{"compound": "second transition state in the aqueous cleavage of the Ge-Ge bond of GeH3-GeH3 (a cluster model of germanium) by water (helped by H3PO4)", "system": "3 further explicit waters, etchant at 1 mol/L, direct path with no adduct; at this point: 2 H transfers", "method": "ωB97M-V/SMD//B3LYP-D4", "IAO charge on the central Ge atom [e]": 0.84, "IAO charge on the leaving Ge [e]": -0.18}